Computed values

formula	functional	mass density (ρ) [g/cm3]	atomic density (N) [atoms/nm³]	mean coordination number ⟨r⟩
glassy Si7Sb10Te83	a learned potential	5.622	28.204	2.700